r2SCAN shifted to the HSE06 gap run on cubic NaBa₂PuO₆ (space group Fm3̄m, cubic) finished: long-wavelength refractive index = 2.06, high-frequency dielectric constant = 4.24, refractive index at 589 nm = 2.13, Abbe number = 18, lowest photon energy with direct absorption coefficient α_dir ≥ 1 μm⁻¹ = 3.52 eV, computed excess of the optical onset over the energy gap = 0.04 eV
r2SCAN+rVV10 shifted to the HSE06 gap run on monoclinic Pb₂PaBr₈ (space group C2/m, monoclinic) finished: long-wavelength refractive index = 1.97, high-frequency dielectric constant = 3.87, refractive index at 589 nm = 2.02, birefringence Δn at long wavelengths = 0.114, Δn at 589 nm = 0.124, Abbe number = 26
r2SCAN+rVV10 shifted to the HSE06 gap run on monoclinic KGa₃Cl₈ (space group C2/m, monoclinic) finished: long-wavelength refractive index = 1.72, high-frequency dielectric constant = 2.96, refractive index at 589 nm = 1.75, birefringence Δn at long wavelengths = 0.043, Δn at 589 nm = 0.046, Abbe number = 32
r2SCAN shifted to the HSE06 gap run on monoclinic Fr₂K₄Zn₂O₅ (space group C2/m, monoclinic) finished: long-wavelength refractive index = 1.80, high-frequency dielectric constant = 3.25, refractive index at 589 nm = 1.86, birefringence Δn at long wavelengths = 0.050, Δn at 589 nm = 0.075, Abbe number = 16
r2SCAN shifted to the HSE06 gap run on Li2YBiS4 (space group P2/m) finished: long-wavelength refractive index = 2.66, high-frequency dielectric constant = 7.09, refractive index at 589 nm = 2.88, birefringence Δn at long wavelengths = 0.128, Δn at 589 nm = 0.165, Abbe number = 9.8
r2SCAN shifted to the HSE06 gap+SOC run on monoclinic PbHBrF₂ (space group P2₁/m, monoclinic) finished: long-wavelength refractive index = 2.06, high-frequency dielectric constant = 4.24, refractive index at 589 nm = 2.14, birefringence Δn at long wavelengths = 0.222, Δn at 589 nm = 0.275, Abbe number = 17
r2SCAN shifted to the HSE06 gap run on ZnTiO3 (space group R-3c) finished: long-wavelength refractive index = 2.32, high-frequency dielectric constant = 5.36, refractive index at 589 nm = 2.41, birefringence Δn at long wavelengths = 0.017, Δn at 589 nm = 0.013, Abbe number = 18
r2SCAN+rVV10 shifted to the HSE06 gap run on orthorhombic CsCu₂Br₂Cl (space group Cmcm, orthorhombic) finished: long-wavelength refractive index = 1.87, high-frequency dielectric constant = 3.48, refractive index at 589 nm = 1.91, birefringence Δn at long wavelengths = 0.024, Δn at 589 nm = 0.024, Abbe number = 29
r2SCAN+U shifted to the HSE06 gap run on rhombohedral LaCo₂PaO₆ (space group R3̄, rhombohedral) finished: long-wavelength refractive index = 1.98, high-frequency dielectric constant = 3.93, refractive index at 589 nm = 2.03, birefringence Δn at long wavelengths = 0.047, Δn at 589 nm = 0.053, Abbe number = 31
r2SCAN+U shifted to the HSE06 gap run on monoclinic CeTiO₃Br (space group C2/m, monoclinic) finished: long-wavelength refractive index = 2.02, high-frequency dielectric constant = 4.08, refractive index at 589 nm = 2.07, birefringence Δn at long wavelengths = 0.068, Δn at 589 nm = 0.084, lowest photon energy with direct absorption coefficient α_dir ≥ 1 μm⁻¹ = 2.63 eV
r2SCAN+rVV10 shifted to the HSE06 gap run on monoclinic Sn₃TeSeS (space group P2₁/m, monoclinic) finished: long-wavelength refractive index = 3.90, high-frequency dielectric constant = 15.2, refractive index at 589 nm = 5.16, birefringence Δn at long wavelengths = 0.535, Δn at 589 nm = 1.219, lowest photon energy with direct absorption coefficient α_dir ≥ 1 μm⁻¹ = 1.19 eV
r2SCAN+rVV10 shifted to the HSE06 gap run on triclinic (C₆H₁₀N₂)Br₂ (space group P1̄, triclinic) finished: long-wavelength refractive index = 1.80, high-frequency dielectric constant = 3.25, refractive index at 589 nm = 1.84, birefringence Δn at long wavelengths = 0.242, Δn at 589 nm = 0.268, Abbe number = 28
r2SCAN shifted to the HSE06 gap+SOC run on tetragonal Sr₅Bi₂OS (space group P4/mmm, tetragonal) finished: long-wavelength refractive index = 2.71, high-frequency dielectric constant = 7.33, refractive index at 589 nm = 3.02, birefringence Δn at long wavelengths = 0.054, Δn at 589 nm = 0.051, lowest photon energy with direct absorption coefficient α_dir ≥ 1 μm⁻¹ = 1.08 eV
r2SCAN shifted to the HSE06 gap run on orthorhombic CaZnSnAs₂ (space group Cmc2₁, orthorhombic) finished: long-wavelength refractive index = 3.53, high-frequency dielectric constant = 12.5, refractive index at 589 nm = 4.68, birefringence Δn at long wavelengths = 0.106, Δn at 589 nm = 0.815, lowest photon energy with direct absorption coefficient α_dir ≥ 1 μm⁻¹ = 1.50 eV
r2SCAN shifted to the HSE06 gap run on SrLa2ThN4 (space group Fmm2) finished: long-wavelength refractive index = 2.66, high-frequency dielectric constant = 7.07, refractive index at 589 nm = 3.13, birefringence Δn at long wavelengths = 0.070, Δn at 589 nm = 0.122, lowest photon energy with direct absorption coefficient α_dir ≥ 1 μm⁻¹ = 1.86 eV
r2SCAN+U shifted to the HSE06 gap run on tetragonal AlTi₂O₄ (space group I4̄, tetragonal) finished: long-wavelength refractive index = 2.78, high-frequency dielectric constant = 7.71, refractive index at 589 nm = 1.73, lowest photon energy with direct absorption coefficient α_dir ≥ 1 μm⁻¹ = 1.18 eV, computed excess of the optical onset over the energy gap = 0.03 eV, lowest photon energy with direct absorption coefficient α_dir ≥ 10 μm⁻¹ = 1.29 eV